Relaxed structures from a DFT study of SiMe2(NMe2)2 adsorbed on bare InP(110)

They can include metastable forms and reference structures, such as a clean host or a free molecule. Learned potentials proposed many of the starting structures, and made any amorphous part.

A slab (C6H18In30N2P30Si), relaxed in r2SCAN+rVV10 with the first 24 atoms held:
87
Lattice="12.4857 0 0 0 11.7716 0 0 0 30" pbc="T T F"
P 2.082 1.655 5
P 6.243 1.657 5.001
P 10.404 1.655 5
P 2.081 7.543 5.002
P 6.243 7.545 5.001
P 10.405 7.543 5.002
In 0 0.414 5.651
In 4.163 0.413 5.651
In 8.323 0.413 5.651
In 0 6.3 5.651
In 4.162 6.301 5.651
In 8.323 6.301 5.651
In 2.083 2.927 7.23
In 6.243 2.928 7.231
In 10.403 2.927 7.23
In 2.08 8.813 7.234
In 6.243 8.815 7.232
In 10.406 8.813 7.234
P 0 4.403 7.308
P 4.162 4.407 7.311
P 8.323 4.407 7.311
P 0 10.293 7.313
P 4.161 10.292 7.313
P 8.325 10.292 7.313
P 2.091 1.475 9.363
P 6.24 1.472 9.366
P 10.41 1.48 9.377
In 4.166 5.919 9.371
In 8.315 5.92 9.375
In 12.481 5.923 9.366
P 2.085 7.416 9.404
P 6.236 7.427 9.409
P 10.4 7.413 9.393
In 0.008 11.76 9.399
In 8.325 11.761 9.398
In 4.165 11.734 9.456
P 4.168 4.377 11.402
P 8.322 4.376 11.404
P 12.478 4.399 11.402
In 2.077 2.929 11.469
In 6.237 2.897 11.495
In 10.404 2.923 11.505
P 0.02 10.289 11.503
P 8.319 10.277 11.492
In 2.126 8.824 11.577
In 6.208 8.828 11.595
In 10.416 8.817 11.562
P 4.16 10.372 11.635
In 8.32 0.43 13.111
In 12.472 0.47 13.099
In 0.007 6.249 13.088
In 4.19 6.218 13.094
In 8.375 6.232 13.079
In 4.109 0.424 13.502
P 6.277 1.719 13.74
P 2.002 1.8 13.723
P 10.387 1.686 13.762
P 2.103 7.441 13.761
P 6.287 7.423 13.759
P 10.426 7.497 13.772
H 4.36 9.29 14.624
H 2.147 10.215 14.731
H 5.753 10.173 15.261
C 4.719 9.892 15.46
H 3.724 3.445 15.648
N 3.873 11.096 15.599
C 2.455 10.678 15.672
H 1.823 11.546 15.864
H 5.271 2.829 16.237
H 6.608 0.828 16.281
H 4.688 9.258 16.354
C 4.245 3.048 16.531
H 2.306 9.933 16.46
H 1.614 2.518 16.642
N 3.58 1.861 17.038
Si 4.294 0.314 17.076
C 6.143 0.42 17.18
H 4.26 3.833 17.298
H 6.575 11.207 17.372
C 2.224 2.147 17.474
H 1.743 1.256 17.876
H 6.412 1.067 18.019
H 2.228 2.911 18.262
H 4.031 10.101 18.541
C 3.643 11.123 18.538
H 2.557 11.06 18.591
H 3.99 11.606 19.455

A slab (C6H18In30N2P30Si), relaxed in r2SCAN+rVV10 with the first 24 atoms held:
87
Lattice="12.4857 0 0 0 11.7716 0 0 0 30" pbc="T T F"
P 2.082 1.655 5
P 6.243 1.657 5.001
P 10.404 1.655 5
P 2.081 7.543 5.002
P 6.243 7.545 5.001
P 10.405 7.543 5.002
In 0 0.414 5.651
In 4.163 0.413 5.651
In 8.323 0.413 5.651
In 0 6.3 5.651
In 4.162 6.301 5.651
In 8.323 6.301 5.651
In 2.083 2.927 7.23
In 6.243 2.928 7.231
In 10.403 2.927 7.23
In 2.08 8.813 7.234
In 6.243 8.815 7.232
In 10.406 8.813 7.234
P 0 4.403 7.308
P 4.162 4.407 7.311
P 8.323 4.407 7.311
P 0 10.293 7.313
P 4.161 10.292 7.313
P 8.325 10.292 7.313
P 2.077 1.477 9.37
P 6.247 1.48 9.376
P 10.412 1.477 9.366
In 0.001 5.916 9.368
In 4.154 5.919 9.375
In 8.317 5.925 9.37
P 2.073 7.423 9.408
P 6.236 7.416 9.394
P 10.408 7.416 9.403
In 4.161 11.763 9.399
In 8.331 11.761 9.399
In 0.003 11.739 9.45
P 0 4.379 11.403
P 4.159 4.371 11.401
P 8.315 4.4 11.407
In 2.069 2.899 11.504
In 6.242 2.921 11.506
In 10.398 2.926 11.478
P 4.152 10.287 11.498
P 8.338 10.292 11.503
In 2.049 8.826 11.59
In 6.247 8.822 11.563
In 10.445 8.829 11.574
P -0.001 10.367 11.621
In 4.147 0.443 13.12
In 8.308 0.466 13.107
In 0.02 6.226 13.088
In 4.214 6.226 13.073
In 8.326 6.255 13.088
In 12.434 0.408 13.487
P 10.328 1.791 13.732
P 2.126 7.415 13.749
P 2.1 1.729 13.757
P 6.223 1.688 13.764
P 6.258 7.499 13.772
P 10.421 7.453 13.76
H 0.092 9.263 14.56
H 10.438 10.25 14.858
H 1.569 10.061 15.118
C 0.536 9.832 15.378
N 12.251 11.077 15.586
C 10.825 10.72 15.767
H 10.238 11.612 15.984
H 0.368 2.49 16.135
H 2.638 0.528 16.231
H 0.527 9.188 16.266
H 11.21 2.082 16.599
H 10.709 10.001 16.584
C 12.255 1.98 16.893
C 2.192 0.08 17.121
Si 0.342 0.225 17.056
H 2.557 10.828 17.206
H 12.399 2.501 17.843
H 2.554 0.639 17.987
N 12.146 11.309 18.475
H 10.52 0.867 18.561
H 1.135 9.827 18.709
H 10.085 10.944 18.831
H 11.959 9.23 18.864
C 10.858 11.706 19.01
C 0.14 10.08 19.075
H 10.924 0.086 20.094
H 0.201 10.185 20.165

A slab (C6H18In30N2P30Si), relaxed in r2SCAN+rVV10 with the first 24 atoms held:
87
Lattice="12.4857 0 0 0 11.7716 0 0 0 30" pbc="T T F"
P 2.082 1.655 5
P 6.243 1.657 5.001
P 10.404 1.655 5
P 2.081 7.543 5.002
P 6.243 7.545 5.001
P 10.405 7.543 5.002
In 0 0.414 5.651
In 4.163 0.413 5.651
In 8.323 0.413 5.651
In 0 6.3 5.651
In 4.162 6.301 5.651
In 8.323 6.301 5.651
In 2.083 2.927 7.23
In 6.243 2.928 7.231
In 10.403 2.927 7.23
In 2.08 8.813 7.234
In 6.243 8.815 7.232
In 10.406 8.813 7.234
P 0 4.403 7.308
P 4.162 4.407 7.311
P 8.323 4.407 7.311
P 0 10.293 7.313
P 4.161 10.292 7.313
P 8.325 10.292 7.313
P 2.089 1.479 9.369
P 6.239 1.474 9.363
P 10.41 1.48 9.377
In 4.161 5.919 9.371
In 8.318 5.921 9.373
In 12.48 5.919 9.371
P 2.081 7.417 9.404
P 6.236 7.423 9.406
P 10.401 7.416 9.396
In 4.164 11.739 9.448
In 0.008 11.761 9.4
In 8.324 11.761 9.4
P 4.16 4.379 11.402
P 8.324 4.37 11.395
P 12.478 4.397 11.411
In 2.075 2.923 11.487
In 6.231 2.9 11.49
In 10.405 2.918 11.507
P 0.014 10.294 11.506
P 8.314 10.288 11.502
In 2.12 8.829 11.574
In 6.214 8.823 11.589
In 10.41 8.824 11.566
P 4.163 10.365 11.616
In 8.301 0.443 13.127
In 12.471 0.467 13.114
In 4.182 6.224 13.088
In 8.38 6.22 13.069
In 0.006 6.256 13.09
In 4.122 0.413 13.473
P 6.258 1.739 13.74
P 2.011 1.784 13.744
P 6.293 7.407 13.747
P 10.382 1.686 13.768
P 2.1 7.457 13.762
P 10.42 7.497 13.773
H 4.278 9.307 14.469
H 2.142 10.307 14.875
H 5.767 10.04 15.088
C 4.725 9.823 15.319
N 3.987 11.075 15.578
C 2.559 10.743 15.786
H 1.995 11.642 16.037
H 4.481 2.501 16.091
H 4.684 9.133 16.171
H 8.074 1.161 16.328
H 2.442 10.002 16.582
H 6.706 2.192 16.714
H 7.837 10.435 16.653
H 2.974 1.993 16.842
C 4.061 1.955 16.938
N 6.371 0.137 17.039
Si 4.662 0.204 17.014
C 7.241 1.299 17.028
C 7.094 10.708 17.415
H 6.424 9.857 17.538
H 4.335 2.481 17.856
H 7.672 1.474 18.024
H 7.631 10.852 18.362
H 4.136 10.016 18.501
C 3.975 11.096 18.516
H 2.903 11.265 18.637
H 4.474 11.487 19.406

A slab (C6H18In30N2P30Si), relaxed in r2SCAN+rVV10 with the first 24 atoms held:
87
Lattice="12.4857 0 0 0 11.7716 0 0 0 30" pbc="T T F"
P 2.082 1.655 5
P 6.243 1.657 5.001
P 10.404 1.655 5
P 2.081 7.543 5.002
P 6.243 7.545 5.001
P 10.405 7.543 5.002
In 0 0.414 5.651
In 4.163 0.413 5.651
In 8.323 0.413 5.651
In 0 6.3 5.651
In 4.162 6.301 5.651
In 8.323 6.301 5.651
In 2.083 2.927 7.23
In 6.243 2.928 7.231
In 10.403 2.927 7.23
In 2.08 8.813 7.234
In 6.243 8.815 7.232
In 10.406 8.813 7.234
P 0 4.403 7.308
P 4.162 4.407 7.311
P 8.323 4.407 7.311
P 0 10.293 7.313
P 4.161 10.292 7.313
P 8.325 10.292 7.313
In 0.002 0.014 9.391
In 4.162 0.008 9.393
In 8.323 0.009 9.395
P 2.084 1.509 9.391
P 6.242 1.507 9.391
P 10.404 1.506 9.384
In 0.005 5.896 9.383
In 4.162 5.895 9.392
In 8.319 5.897 9.387
P 2.083 7.397 9.394
P 6.241 7.398 9.393
P 10.406 7.389 9.385
In 10.408 2.922 11.538
P 0.005 4.398 11.453
P 4.16 4.405 11.471
P 8.32 4.395 11.455
In 2.074 8.823 11.548
In 10.411 8.816 11.532
P 4.162 10.294 11.479
P 8.328 10.294 11.474
P 12.484 10.303 11.467
In 2.082 2.917 11.556
In 6.239 2.92 11.553
In 6.247 8.82 11.55
In 4.159 0.418 13.141
In 0.007 6.29 13.104
In 4.157 6.302 13.126
In 8.315 6.285 13.109
In 8.324 0.385 13.178
In 12.48 0.38 13.191
P 10.403 7.517 13.748
P 2.079 1.656 13.791
P 6.241 1.656 13.785
P 10.402 1.676 13.759
P 2.074 7.543 13.781
P 6.244 7.537 13.782
H 9.042 10.128 14.89
H 12.259 10.592 14.928
H 11.9 9.05 15.709
H 8.68 11.694 15.72
C 8.666 10.602 15.806
C 12.27 10.054 15.917
H 7.634 10.283 15.966
H 0.839 10.005 16.211
H 12.04 0.924 16.386
H 8.109 8.082 16.384
H 9.195 6.707 16.575
N 11.469 10.72 16.896
C 8.813 7.611 17.07
Si 9.846 10.206 17.22
C 12.001 0.248 17.255
N 9.904 8.501 17.399
H 0.538 0.151 17.638
H 11.351 7.004 17.69
H 11.393 0.722 18.022
H 8.259 7.286 17.963
C 10.914 7.862 18.218
H 11.719 8.562 18.446
H 9.125 0.43 18.554
C 9.255 11.131 18.73
H 8.283 10.732 19.03
H 10.501 7.49 19.167
H 9.937 11.006 19.574
